Computed values

SbNS<sub>2</sub>Cl<sub>6</sub> (Immm), P = 1.5 GPa by PET-OMat-S+D3(BJ) (machine-learned potential) -> frequency of the lowest Γ-point optical mode (negative values denote imaginary frequencies) -50.94 1/cm
Sc-Ti-Mn compound ScTiMn<sub>4</sub> (F-43m), -3% biaxial strain parallel to (111), zero out-of-plane strain by DFT-PBEsol -> frequency of the lowest Γ-point optical mode (negative values denote imaginary frequencies) 191.4 1/cm
NiHfZrSi3 (Amm2, #38) by DFT-r2SCAN -> frequency of the lowest Γ-point optical mode (negative values denote imaginary frequencies) 112.5 1/cm
CsCdTlF4 (I4mm) by PET-MAD-S 1.6 (machine-learned potential) -> frequency of the lowest Γ-point optical mode (negative values denote imaginary frequencies) -52.87 1/cm
Al4PAs3 (R3m), at 2 GPa by DFT-r2SCAN -> frequency of the lowest Γ-point optical mode (negative values denote imaginary frequencies) 64.22 1/cm, Tr(κ<sub>L</sub>)/3 at room temperature 64.26 W/mK, in-plane (⊥ c) lattice thermal conductivity at room temperature 71.89 W/mK, isotopically pure lattice thermal conductivity κ<sub>pure</sub> at room temperature, averaged over x, y and z 64.26 W/mK
Sn3Si5 (P-43m) by PET-OMat-S (machine-learned potential) -> frequency of the lowest Γ-point optical mode (negative values denote imaginary frequencies) 67.80 1/cm
CsCl-type CuPd, (111)-plane biaxial strain: -1.5% by DFT-HSE06 -> frequency of the lowest Γ-point optical mode (negative values denote imaginary frequencies) 201.1 1/cm
TaV3N4 (Cmm2) by SevenNet-l3i5 (machine-learned potential) -> frequency of the lowest Γ-point optical mode (negative values denote imaginary frequencies) 129.8 1/cm
Cu<sub>2</sub>BaSiS<sub>3</sub>Se (P1) by DFT-r2SCAN -> frequency of the lowest Γ-point optical mode (negative values denote imaginary frequencies) 37.43 1/cm
MoSi2-type AlAu<sub>2</sub>, uniaxial ε_[110] = +1.6%, ε<sub>⊥</sub> = 0 by DFT-r2SCAN -> frequency of the lowest Γ-point optical mode (negative values denote imaginary frequencies) 78.02 1/cm
Ta-Rh compound TaRh (Cmcm) by DFT-PBEsol -> frequency of the lowest Γ-point optical mode (negative values denote imaginary frequencies) 89.37 1/cm
titanium copper germanide Ti<sub>2</sub>CuGe (P4/mmm), at the lattice parameters of Ti<sub>2</sub>CuSn by DFT-PBEsol -> frequency of the lowest Γ-point optical mode (negative values denote imaginary frequencies) 107.9 1/cm
Re-Ni compound ReNi<sub>2</sub> (Cmcm) by DFT-PBEsol -> frequency of the lowest Γ-point optical mode (negative values denote imaginary frequencies) 135.7 1/cm
CuCaTeF (P4/nmm), (001)-plane biaxial strain: -0.75% by DFT-HSE06 -> frequency of the lowest Γ-point optical mode (negative values denote imaginary frequencies) 56.60 1/cm
MgLuPO (R-3m) by DFT-r2SCAN -> frequency of the lowest Γ-point optical mode (negative values denote imaginary frequencies) 85.31 1/cm, average high-frequency dielectric constant 6.237, directionally averaged long-wavelength refractive index 2.497, signed birefringence (n<sub>ε</sub> − n<sub>ω</sub>) 0.066
Al<sub>2</sub>AgNaS<sub>2</sub>Te<sub>2</sub> (C2) by DFT-PBEsol -> frequency of the lowest Γ-point optical mode (negative values denote imaginary frequencies) 39.92 1/cm, average high-frequency dielectric constant 6.447, directionally averaged long-wavelength refractive index 2.539